Simulation summary

1. lanthanum cobalt carbide (LaCoC) (#14), (010)-oriented surface, 9.4 Å thin film: r2SCAN surface energy γ 1.3 J/m^2
2. ZrAu3 (Pmmn), (100) surface, 7.2 Å film: EAM (force field) surface energy γ 1.0 J/m^2